Computed values

Compound & System & Method & Remark & Transition level above valence band of amorphous La2O3 (+2/0) [eV] \\
\hline
O_i near the a-La$_2$O$_3$/a-SiO$_2$ interface & interface 1, depth 5.3 Å into a-La$_2$O$_3$, CN(La) = 3 and CN(O) = 1 for charge +2, CN(La) = 4 for charge -2 & TASK & one site in one model; the same calculation in HSE06 missed its lab check & 0.75 \\